Relaxed structures from a DFT study of Ge on Al's site at the Sb core of the 30° Shockley partial in AlSb (F-43m)

They can include metastable forms and reference structures, such as a clean host or a free molecule. Learned potentials proposed many of the starting structures, and made any amorphous part.

The defect in the dipole's cell (Al287GeSb288), relaxed in r2SCAN:
576
Lattice="23.3494 -21.4254 1.0394 22.1577 21.4254 -0.9375 0 0 17.4789" pbc="T T T"
Sb 13.618 10.245 -0.4
Al 16.158 11.128 -0.264
Al 31.304 11.153 -0.337
Sb 18.733 6.682 -0.214
Sb 26.318 6.675 -0.182
Al 21.262 7.564 -0.179
Al 28.832 7.564 -0.241
Sb 21.238 10.241 -0.194
Sb 28.799 10.239 -0.247
Al 23.764 11.131 -0.189
Sb 16.188 13.811 -0.235
Al 18.726 14.696 -0.158
Al 26.294 14.708 -0.19
Al 18.794 4.006 -0.141
Al 26.391 4.001 -0.12
Sb 23.774 13.809 -0.149
Sb 18.796 17.374 -0.062
Sb 26.348 17.384 -0.093
Al 16.473 0.446 0.021
Al 24.009 0.436 0.039
Al 21.334 18.282 -0.035
Sb 13.983 -0.451 0.102
Al 14.109 -3.111 0.291
Al 29.276 -3.12 0.252
Sb 31.918 -7.566 0.421
Sb 11.614 -4.085 0.44
Sb 34.468 -3.913 0.415
Al 11.653 -6.754 0.478
Al 34.449 -6.619 0.523
Sb 9.138 -7.614 0.625
Al 6.698 -3.094 0.744
Al 37.027 -3.07 0.911
Sb 6.81 -0.424 0.959
Al 4.326 0.474 1.024
Sb 44.879 -0.462 1.187
Al 42.387 0.45 1.247
Sb 4.627 3.138 1.32
Sb 37.197 -0.41 1.377
Al 7.209 3.98 1.403
Sb 7.254 6.669 1.503
Al 37.584 4.079 1.618
Sb 37.628 6.741 1.658
Al 9.802 7.536 1.698
Sb 12.413 3.032 1.838
Sb 35.077 3.257 1.811
Al 32.593 7.626 1.802
Sb 32.572 10.288 1.825
Al 12.349 11.166 1.76
Sb 14.905 6.662 1.867
Sb 30.1 6.684 1.936
Sb 17.432 10.239 1.933
Al 27.544 11.129 1.948
Sb 10.289 -0.651 1.97
Al 14.941 3.976 1.951
Al 30.165 4.007 2.003
Sb 22.532 6.675 2.013
Al 17.441 7.557 1.956
Al 25.054 7.563 2.003
Sb 25.024 10.239 1.992
Al 19.966 11.127 1.988
Sb 19.987 13.807 2.028
Sb 27.538 13.807 1.984
Al 22.516 14.702 2.044
Sb 32.747 -0.456 2.117
Sb 20.077 3.115 2.064
Sb 27.659 3.109 2.068
Al 22.6 3.999 2.078
Sb 22.578 17.38 2.14
Al 25.105 18.296 2.109
Sb 25.31 -0.459 2.217
Al 20.215 0.444 2.225
Al 27.82 0.436 2.179
Sb 17.699 -0.443 2.254
Al 12.687 0.377 2.288
Sb 20.403 -18.296 2.398
Al 22.925 -17.389 2.362
Sb 23 -14.714 2.445
Al 22.999 -6.687 2.446
Sb 22.934 -4.014 2.37
Al 17.867 -3.112 2.386
Al 25.457 -3.131 2.378
Al 17.98 -13.803 2.506
Al 25.529 -13.823 2.457
Sb 17.986 -11.133 2.529
Sb 25.555 -11.145 2.484
Al 28.091 -10.267 2.533
Al 20.503 -10.247 2.483
Sb 20.479 -7.574 2.46
Sb 28.081 -7.587 2.5
Al 15.422 -6.69 2.533
Sb 15.362 -4.018 2.47
Sb 30.57 -4.015 2.478
Al 33.095 -3.08 2.531
Al 30.613 -6.693 2.581
Al 35.057 0.718 2.623
Sb 33.173 -11.188 2.69
Al 12.933 -10.259 2.653
Sb 12.911 -7.586 2.664
Sb 35.721 -7.56 2.74
Ge 10.394 -3.165 2.659
Al 7.905 -6.758 2.839
Sb 7.9 -4.079 2.905
Al 38.269 -6.705 2.979
Sb 38.328 -4.024 3.072
Al 40.89 -3.147 3.17
Sb 3.112 -0.448 3.221
Al 8.189 0.409 3.181
Al 0.611 0.458 3.298
Sb 41.146 -0.477 3.411
Al 38.651 0.397 3.517
Sb 8.492 3.07 3.603
Sb 38.807 3.097 3.753
Sb 11.077 6.609 3.92
Al 36.369 7.624 3.853
Al 11.066 3.902 3.95
Al 33.874 4.182 4.004
Sb 33.834 6.822 3.994
Al 13.609 7.545 4.027
Sb 13.617 10.243 3.97
Al 31.314 11.135 4.036
Al 28.837 7.57 4.125
Sb 28.801 10.242 4.124
Al 16.154 11.132 4.106
Sb 16.18 13.818 4.138
Sb 16.253 3.107 4.173
Sb 31.432 3.108 4.175
Al 18.786 3.997 4.23
Al 26.391 3.998 4.245
Sb 18.726 6.674 4.156
Sb 26.323 6.673 4.185
Al 21.256 7.559 4.191
Sb 21.236 10.237 4.174
Al 23.762 11.128 4.181
Sb 23.775 13.806 4.218
Al 18.72 14.698 4.215
Al 26.297 14.702 4.188
Al 31.528 0.41 4.326
Sb 23.879 3.108 4.271
Sb 18.783 17.376 4.318
Sb 26.357 17.38 4.264
Al 21.321 18.283 4.336
Sb 21.527 -0.452 4.398
Sb 29.029 -0.462 4.407
Al 16.407 0.441 4.432
Al 24.036 0.436 4.386
Sb 24.175 -18.289 4.539
Al 21.658 -3.123 4.542
Al 19.15 -17.399 4.598
Al 26.717 -17.389 4.55
Sb 26.792 -14.712 4.643
Al 21.741 -13.823 4.636
Sb 24.268 -7.581 4.639
Al 19.212 -6.686 4.642
Sb 19.145 -4.014 4.567
Sb 26.739 -4.026 4.585
Al 29.264 -3.125 4.628
Sb 13.882 -0.463 4.558
Sb 19.222 -14.72 4.674
Al 29.337 -13.836 4.714
Sb 21.761 -11.145 4.664
Sb 29.368 -11.15 4.732
Al 24.286 -10.256 4.665
Al 16.724 -10.249 4.721
Sb 16.699 -7.579 4.702
Al 26.798 -6.701 4.671
Al 14.11 -3.12 4.654
Sb 14.213 -11.141 4.808
Al 31.909 -10.26 4.849
Sb 31.922 -7.563 4.79
Sb 34.486 -3.911 4.78
Al 11.632 -6.721 4.859
Al 34.456 -6.618 4.889
Sb 11.604 -4.023 4.895
Sb 9.135 -7.623 5.018
Al 6.722 -3.131 5.17
Al 35.111 0.718 5.239
Al 37.066 -3.104 5.259
Sb 6.908 -0.462 5.354
Al 4.404 0.463 5.409
Sb 44.835 -0.459 5.562
Al 42.333 0.45 5.643
Sb 37.423 -0.477 5.723
Sb 4.637 3.135 5.692
Al 7.201 4.003 5.771
Al 37.608 4.082 5.949
Sb 7.252 6.685 5.869
Sb 37.635 6.743 6.014
Sb 35.118 3.234 6.135
Al 9.802 7.542 6.069
Al 12.349 11.168 6.129
Sb 12.397 3.041 6.221
Sb 14.901 6.658 6.24
Al 32.586 7.63 6.207
Sb 32.572 10.288 6.215
Al 14.942 3.971 6.329
Al 30.154 4.009 6.34
Sb 30.094 6.685 6.305
Al 17.439 7.553 6.326
Sb 17.43 10.235 6.299
Al 27.536 11.114 6.322
Sb 20.086 3.114 6.429
Sb 27.651 3.108 6.436
Al 22.606 3.998 6.446
Sb 22.533 6.672 6.381
Al 25.054 7.557 6.37
Sb 25.018 10.23 6.362
Al 19.965 11.122 6.357
Sb 19.988 13.801 6.393
Sb 27.522 13.784 6.364
Al 22.516 14.698 6.411
Sb 32.96 -0.395 6.474
Sb 22.581 17.376 6.498
Al 25.107 18.29 6.474
Sb 17.767 -0.456 6.58
Sb 25.28 -0.464 6.597
Al 20.265 0.444 6.567
Al 27.778 0.434 6.575
Al 22.918 -17.39 6.733
Sb 22.931 -4.017 6.739
Al 17.878 -3.127 6.744
Al 25.452 -3.134 6.748
Sb 20.391 -18.296 6.772
Sb 22.996 -14.713 6.816
Al 25.527 -13.819 6.827
Sb 20.477 -7.574 6.829
Al 22.997 -6.69 6.816
Sb 15.374 -4.041 6.826
Sb 30.594 -3.992 6.843
Al 12.65 0.416 6.795
Al 17.985 -13.801 6.869
Sb 17.986 -11.132 6.897
Sb 25.556 -11.14 6.854
Al 28.093 -10.26 6.907
Al 20.503 -10.247 6.851
Sb 28.09 -7.578 6.871
Al 15.436 -6.711 6.894
Al 30.625 -6.677 6.949
Al 33.126 -3.046 6.889
Al 12.942 -10.292 7.003
Sb 12.934 -7.631 6.995
Sb 33.173 -11.185 7.06
Sb 35.716 -7.558 7.112
Al 7.876 -6.761 7.229
Al 10.364 -3.24 7.196
Sb 7.869 -4.104 7.333
Al 38.262 -6.701 7.358
Sb 38.309 -4.018 7.467
Al 40.867 -3.135 7.547
Sb 3.107 -0.451 7.563
Al 0.615 0.461 7.636
Al 8.004 0.476 7.637
Sb 41.05 -0.456 7.817
Sb 10.383 -0.649 7.87
Al 38.545 0.477 7.968
Sb 8.464 3.111 7.983
Sb 38.785 3.152 8.136
Al 36.372 7.603 8.219
Al 11.063 3.916 8.337
Al 33.87 4.056 8.349
Sb 11.071 6.619 8.294
Sb 13.616 10.245 8.339
Sb 33.859 6.725 8.354
Al 13.608 7.549 8.399
Al 31.301 11.144 8.411
Sb 16.282 3.111 8.54
Sb 31.394 3.132 8.534
Sb 18.735 6.683 8.524
Al 28.831 7.557 8.5
Sb 21.235 10.239 8.545
Sb 28.797 10.229 8.496
Al 16.156 11.127 8.474
Sb 16.185 13.81 8.503
Al 31.607 0.469 8.616
Sb 23.88 3.106 8.642
Al 18.805 4.009 8.596
Al 26.392 3.998 8.618
Sb 26.317 6.671 8.557
Al 21.263 7.563 8.56
Al 23.76 11.126 8.552
Sb 23.763 13.802 8.592
Al 18.723 14.695 8.578
Al 26.282 14.697 8.563
Sb 26.312 17.371 8.65
Sb 29.099 -0.453 8.743
Sb 18.791 17.373 8.673
Al 21.327 18.281 8.697
Sb 21.518 -0.454 8.777
Al 24.022 0.434 8.768
Al 16.574 0.453 8.772
Sb 24.177 -18.288 8.906
Al 26.718 -17.388 8.921
Sb 19.144 -4.019 8.937
Al 21.656 -3.125 8.911
Sb 14.116 -0.488 8.858
Al 19.146 -17.39 8.973
Sb 19.217 -14.712 9.046
Sb 26.791 -14.711 9.01
Al 21.738 -13.818 9.007
Sb 21.76 -11.141 9.035
Al 24.286 -10.253 9.035
Sb 24.27 -7.576 9.009
Al 19.209 -6.691 9.013
Al 26.801 -6.695 9.039
Sb 26.745 -4.018 8.953
Al 14.145 -3.166 9.028
Al 29.274 -3.121 8.992
Al 29.338 -13.843 9.092
Sb 29.368 -11.156 9.105
Al 16.719 -10.26 9.092
Sb 16.697 -7.589 9.076
Sb 14.207 -11.158 9.178
Al 31.907 -10.26 9.22
Sb 31.917 -7.564 9.162
Al 11.691 -6.86 9.227
Sb 11.713 -4.232 9.231
Sb 34.468 -3.912 9.155
Al 34.449 -6.617 9.262
Sb 9.142 -7.627 9.388
Al 6.658 -3.128 9.539
Al 37.028 -3.069 9.648
Sb 6.723 -0.448 9.766
Al 4.266 0.481 9.807
Sb 44.864 -0.462 9.906
Al 42.375 0.453 9.975
Sb 37.197 -0.408 10.113
Sb 4.615 3.141 10.072
Al 7.195 3.989 10.177
Sb 7.248 6.675 10.254
Al 37.581 4.083 10.358
Sb 37.625 6.745 10.399
Al 9.798 7.541 10.448
Al 32.591 7.618 10.543
Al 12.348 11.168 10.5
Sb 12.447 3.065 10.573
Sb 35.076 3.256 10.55
Sb 14.917 6.678 10.606
Sb 32.575 10.276 10.568
Al 14.974 3.997 10.692
Al 30.163 4.002 10.744
Sb 30.098 6.677 10.676
Al 17.451 7.566 10.696
Al 25.055 7.56 10.743
Sb 17.434 10.245 10.672
Sb 25.021 10.234 10.732
Al 19.966 11.128 10.728
Al 27.538 11.121 10.689
Sb 27.532 13.791 10.727
Sb 20.09 3.117 10.801
Sb 27.657 3.106 10.808
Al 22.609 4.002 10.816
Sb 22.535 6.675 10.752
Sb 19.98 13.806 10.767
Al 22.506 14.698 10.785
Sb 10.447 -0.679 10.856
Sb 32.744 -0.456 10.857
Al 27.817 0.433 10.92
Sb 22.554 17.374 10.879
Al 25.074 18.287 10.854
Sb 17.791 -0.454 10.984
Sb 25.307 -0.46 10.957
Al 12.847 0.437 10.999
Al 20.279 0.449 10.959
Sb 20.397 -18.294 11.136
Al 22.919 -17.386 11.1
Sb 22.93 -4.013 11.111
Al 17.895 -3.127 11.123
Al 25.454 -3.131 11.118
Sb 22.996 -14.71 11.184
Al 17.978 -13.803 11.246
Al 25.526 -13.82 11.197
Sb 25.552 -11.143 11.224
Al 20.5 -10.246 11.223
Sb 20.476 -7.573 11.202
Sb 28.079 -7.587 11.242
Al 22.997 -6.687 11.186
Sb 15.4 -4.043 11.212
Sb 30.569 -4.014 11.219
Sb 17.983 -11.132 11.272
Al 28.089 -10.267 11.278
Al 15.439 -6.714 11.27
Al 30.611 -6.692 11.322
Al 33.095 -3.08 11.271
Sb 33.171 -11.185 11.431
Al 12.952 -10.317 11.392
Sb 12.953 -7.668 11.405
Al 10.431 -3.304 11.392
Al 35.056 0.717 11.363
Sb 35.72 -7.558 11.479
Al 7.884 -6.737 11.59
Al 38.268 -6.704 11.718
Sb 7.898 -4.077 11.671
Sb 38.328 -4.023 11.811
Al 40.89 -3.146 11.908
Al 8.174 0.394 11.917
Sb 3.025 -0.456 11.963
Al 0.548 0.465 12.034
Sb 41.144 -0.475 12.146
Al 38.648 0.399 12.256
Sb 8.519 3.049 12.343
Sb 38.803 3.1 12.494
Al 36.371 7.62 12.605
Al 11.095 3.899 12.704
Al 33.874 4.18 12.745
Sb 11.082 6.608 12.657
Sb 33.835 6.819 12.736
Sb 13.617 10.247 12.708
Al 13.613 7.551 12.767
Al 16.155 11.135 12.846
Al 31.313 11.141 12.772
Sb 16.28 3.116 12.911
Sb 31.431 3.106 12.916
Sb 18.736 6.682 12.895
Sb 26.324 6.673 12.926
Al 21.263 7.564 12.93
Al 28.837 7.568 12.866
Sb 21.237 10.24 12.914
Sb 28.802 10.239 12.862
Al 23.762 11.128 12.92
Sb 16.178 13.82 12.878
Al 26.287 14.703 12.923
Sb 23.879 3.109 13.013
Al 18.804 4.007 12.967
Al 26.39 3.998 12.987
Sb 23.769 13.804 12.958
Al 18.717 14.699 12.956
Sb 26.332 17.377 13.005
Sb 29.025 -0.462 13.149
Al 24.042 0.437 13.135
Al 31.525 0.409 13.068
Al 16.508 0.45 13.137
Sb 18.777 17.377 13.06
Al 21.314 18.283 13.082
Sb 14.031 -0.467 13.228
Sb 21.538 -0.451 13.157
Sb 24.161 -18.286 13.28
Al 19.146 -17.397 13.338
Al 26.704 -17.383 13.299
Sb 19.148 -4.014 13.321
Sb 26.735 -4.024 13.326
Al 21.66 -3.122 13.288
Sb 19.219 -14.717 13.416
Sb 26.786 -14.707 13.384
Al 21.738 -13.82 13.377
Sb 21.757 -11.143 13.406
Al 24.283 -10.255 13.405
Sb 24.265 -7.579 13.381
Al 19.213 -6.686 13.388
Al 26.795 -6.699 13.412
Al 14.121 -3.142 13.379
Al 29.261 -3.125 13.369
Al 29.335 -13.841 13.469
Sb 29.368 -11.154 13.477
Al 16.724 -10.249 13.468
Sb 16.701 -7.579 13.455
Sb 31.922 -7.563 13.531
Sb 34.487 -3.911 13.52
Sb 14.216 -11.149 13.572
Al 31.907 -10.26 13.592
Al 11.674 -6.773 13.578
Al 34.456 -6.618 13.63
Sb 11.662 -4.124 13.594
Sb 9.149 -7.621 13.746
Al 6.682 -3.114 13.88
Al 37.068 -3.103 14
Al 35.114 0.717 13.978
Sb 6.794 -0.44 14.066
Al 4.318 0.472 14.128
Sb 44.813 -0.459 14.312
Al 42.316 0.45 14.389
Sb 4.63 3.134 14.429
Sb 37.426 -0.477 14.466
Al 7.22 3.955 14.525
Sb 7.258 6.651 14.611
Al 37.607 4.083 14.696
Sb 37.635 6.744 14.767
Al 9.803 7.532 14.809
Sb 10.288 -0.595 14.939
Sb 12.444 3.051 14.949
Sb 35.119 3.234 14.875
Al 32.587 7.633 14.947
Al 12.347 11.166 14.869
Sb 14.915 6.675 14.976
Sb 30.095 6.687 15.046
Sb 17.436 10.244 15.039
Sb 32.573 10.291 14.951
Al 14.961 3.993 15.062
Al 30.154 4.011 15.081
Sb 22.536 6.675 15.122
Al 17.449 7.565 15.064
Al 25.056 7.561 15.11
Sb 25.022 10.236 15.1
Al 19.969 11.127 15.097
Al 27.54 11.125 15.056
Sb 19.989 13.805 15.134
Sb 27.534 13.797 15.091
Sb 32.961 -0.395 15.212
Sb 20.086 3.117 15.173
Sb 27.651 3.109 15.178
Al 22.607 4.001 15.188
Al 22.517 14.7 15.152
Sb 22.579 17.377 15.245
Al 25.105 18.291 15.215
Sb 25.277 -0.462 15.348
Sb 17.761 -0.449 15.343
Al 20.26 0.447 15.323
Al 27.776 0.436 15.32
Al 12.675 0.392 15.364
Sb 20.384 -18.296 15.512
Al 22.909 -17.387 15.475
Sb 22.929 -4.015 15.487
Al 17.871 -3.119 15.495
Al 25.45 -3.132 15.492
Sb 22.993 -14.711 15.556
Al 17.985 -13.799 15.614
Al 25.524 -13.817 15.569
Sb 17.985 -11.129 15.645
Sb 25.555 -11.139 15.594
Al 28.092 -10.259 15.648
Al 20.502 -10.245 15.596
Sb 20.474 -7.572 15.577
Sb 28.089 -7.577 15.61
Al 15.43 -6.693 15.641
Al 22.995 -6.688 15.56
Sb 15.364 -4.022 15.581
Sb 30.594 -3.992 15.583
Al 33.126 -3.045 15.628
Al 30.625 -6.676 15.689
Al 10.364 -3.098 15.733
Sb 33.173 -11.192 15.799
Al 12.941 -10.277 15.765
Sb 12.929 -7.614 15.763
Sb 35.715 -7.56 15.853
Al 7.884 -6.725 15.942
Sb 7.898 -4.067 16.025
Al 38.261 -6.702 16.1
Sb 38.309 -4.019 16.209
Al 40.867 -3.136 16.293
Sb 3.084 -0.452 16.304
Al 8.226 0.382 16.282
Al 0.599 0.462 16.385
Sb 41.052 -0.458 16.57
Al 38.548 0.473 16.713
Sb 8.506 3.05 16.722
Sb 38.787 3.148 16.878
Sb 11.08 6.609 17.028
Al 36.37 7.615 16.97
Al 11.076 3.901 17.059
Al 33.872 4.058 17.089
Sb 33.859 6.73 17.094
Al 13.611 7.548 17.135
Sb 16.269 3.113 17.28
Sb 31.396 3.134 17.274
Al 31.61 0.471 17.355
Sb 23.877 3.109 17.385
Sb 21.499 -0.45 17.536
Sb 29.103 -0.452 17.483
Sb 24.175 -18.287 17.643
Al 19.147 -17.392 17.716
Al 26.717 -17.386 17.655
Sb 26.792 -14.71 17.749
Al 21.739 -13.82 17.749
Sb 24.272 -7.577 17.749
Sb 19.135 -4.01 17.688
Sb 26.747 -4.017 17.693
Al 21.65 -3.122 17.658
Sb 19.22 -14.714 17.787
Al 29.343 -13.849 17.823
Sb 29.37 -11.16 17.84
Sb 21.762 -11.142 17.775
Al 24.287 -10.253 17.776
Al 16.716 -10.248 17.837
Sb 16.688 -7.576 17.824
Al 19.203 -6.684 17.759
Al 26.802 -6.694 17.778
Sb 14.202 -11.141 17.938
Al 31.908 -10.264 17.958
